r2SCAN+rVV10 run on Sb2S6O21 in P-1 finished: mean Bader basin volume V_Bader of Sb = 16.4 Å^3, mean Bader basin volume V_Bader of S = 3.7 Å^3, mean Bader basin volume V_Bader of O = 15.2 Å^3
r2SCAN meta-GGA run on RhBiSb in P21/c finished: mean Bader basin volume V_Bader of Rh = 19.4 Å^3, mean Bader basin volume V_Bader of Bi = 26.5 Å^3, mean Bader basin volume V_Bader of Sb = 24.6 Å^3
r2SCAN meta-GGA run on Hf5Al11 in P4mm finished: mean Bader basin volume V_Bader of Hf = 17.2 Å^3, mean Bader basin volume V_Bader of Al = 17.3 Å^3
r2SCAN meta-GGA run on Pt2Al in Pnma finished: mean Bader basin volume V_Bader of Pt = 19.6 Å^3, mean Bader basin volume V_Bader of Al = 4.6 Å^3
r2SCAN meta-GGA run on Nd2Co3Al9 in Cmcm finished: mean Bader basin volume V_Bader of Nd = 19.3 Å^3, mean Bader basin volume V_Bader of Co = 25.5 Å^3, mean Bader basin volume V_Bader of Al = 12.3 Å^3
r2SCAN+rVV10 run on YGaI in P-3m1 finished: mean Bader basin volume V_Bader of Y = 16.6 Å^3, mean Bader basin volume V_Bader of Ga = 23.9 Å^3, mean Bader basin volume V_Bader of I = 45.3 Å^3
r2SCAN+U run on LiCoInF6 in P4_2nm finished: mean Bader basin volume V_Bader of Li = 3.0 Å^3, mean Bader basin volume V_Bader of Co = 9.3 Å^3, mean Bader basin volume V_Bader of In = 11.2 Å^3, mean Bader basin volume V_Bader of F = 14.1 Å^3
r2SCAN meta-GGA run on BaYPd4In2 in P-6m2 finished: mean Bader basin volume V_Bader of Ba = 28.6 Å^3, mean Bader basin volume V_Bader of Y = 15.4 Å^3, mean Bader basin volume V_Bader of Pd = 23.6 Å^3, mean Bader basin volume V_Bader of In = 22.2 Å^3
r2SCAN+rVV10 run on C5H6N4 in P-1 finished: mean Bader basin volume V_Bader of C = 8.2 Å^3, mean Bader basin volume V_Bader of H = 4.5 Å^3, mean Bader basin volume V_Bader of N = 15.7 Å^3
r2SCAN meta-GGA run on V2Al5 in P4/mbm finished: mean Bader basin volume V_Bader of V = 13.5 Å^3, mean Bader basin volume V_Bader of Al = 17.0 Å^3
r2SCAN meta-GGA run on FrSbBrF3 in P-1 finished: mean Bader basin volume V_Bader of Fr = 42.1 Å^3, mean Bader basin volume V_Bader of Sb = 20.1 Å^3, mean Bader basin volume V_Bader of Br = 42.1 Å^3, mean Bader basin volume V_Bader of F = 16.5 Å^3
r2SCAN+rVV10 run on AgAuH2F8 in C2/m finished: mean Bader basin volume V_Bader of Ag = 19.1 Å^3, mean Bader basin volume V_Bader of Au = 11.6 Å^3, mean Bader basin volume V_Bader of H = 1.1 Å^3, mean Bader basin volume V_Bader of F = 14.1 Å^3
r2SCAN meta-GGA run on NiGa2S4 in C2 finished: mean Bader basin volume V_Bader of Ni = 13.0 Å^3, mean Bader basin volume V_Bader of Ga = 12.4 Å^3, mean Bader basin volume V_Bader of S = 26.6 Å^3
r2SCAN meta-GGA run on La5Mg2Sn in I4/mmm finished: mean Bader basin volume V_Bader of La = 31.6 Å^3, mean Bader basin volume V_Bader of Mg = 28.6 Å^3, mean Bader basin volume V_Bader of Sn = 43.8 Å^3
r2SCAN+rVV10 run on C14H17N3O5 in P-1 finished: mean Bader basin volume V_Bader of C = 8.8 Å^3, mean Bader basin volume V_Bader of H = 5.1 Å^3, mean Bader basin volume V_Bader of O = 16.8 Å^3, mean Bader basin volume V_Bader of N = 14.4 Å^3
r2SCAN meta-GGA run on ScRh4PdGa2 in P4/mmm finished: mean Bader basin volume V_Bader of Sc = 9.2 Å^3, mean Bader basin volume V_Bader of Rh = 16.9 Å^3, mean Bader basin volume V_Bader of Pd = 14.5 Å^3, mean Bader basin volume V_Bader of Ga = 12.1 Å^3
r2SCAN+rVV10 run on C18H16CdN14O2 in P-1 finished: mean Bader basin volume V_Bader of Cd = 14.7 Å^3, mean Bader basin volume V_Bader of C = 9.5 Å^3, mean Bader basin volume V_Bader of O = 18.4 Å^3, mean Bader basin volume V_Bader of N = 13.0 Å^3, mean Bader basin volume V_Bader of H = 4.8 Å^3
r2SCAN meta-GGA run on VFe4Pd in F-43m finished: mean Bader basin volume V_Bader of V = 11.2 Å^3, mean Bader basin volume V_Bader of Fe = 12.1 Å^3, mean Bader basin volume V_Bader of Pd = 17.9 Å^3
r2SCAN+U run on NaTl3Cu4Te2O12 in C2/m finished: mean Bader basin volume V_Bader of Na = 8.4 Å^3, mean Bader basin volume V_Bader of Tl = 27.8 Å^3, mean Bader basin volume V_Bader of Cu = 9.8 Å^3, mean Bader basin volume V_Bader of Te = 8.6 Å^3, mean Bader basin volume V_Bader of O = 13.3 Å^3
r2SCAN meta-GGA run on La2Pd3In5 in Cmc2_1 finished: mean Bader basin volume V_Bader of La = 22.7 Å^3, mean Bader basin volume V_Bader of Pd = 23.3 Å^3, mean Bader basin volume V_Bader of In = 22.8 Å^3
r2SCAN meta-GGA run on La2MoO6 in I4_1/acd finished: mean Bader basin volume V_Bader of La = 18.5 Å^3, mean Bader basin volume V_Bader of Mo = 9.9 Å^3, mean Bader basin volume V_Bader of O = 14.7 Å^3
r2SCAN meta-GGA run on Mn2RuIr9 in P4/mmm finished: mean Bader basin volume V_Bader of Mn = 9.0 Å^3, mean Bader basin volume V_Bader of Ru = 12.3 Å^3, mean Bader basin volume V_Bader of Ir = 15.3 Å^3
r2SCAN meta-GGA run on ReP3 in Pnma finished: mean Bader basin volume V_Bader of Re = 15.6 Å^3, mean Bader basin volume V_Bader of P = 15.5 Å^3
r2SCAN meta-GGA run on Sr2AgFe2N3 in C2/c finished: mean Bader basin volume V_Bader of Ag = 22.2 Å^3, mean Bader basin volume V_Bader of Sr = 17.8 Å^3, mean Bader basin volume V_Bader of Fe = 13.0 Å^3, mean Bader basin volume V_Bader of N = 14.9 Å^3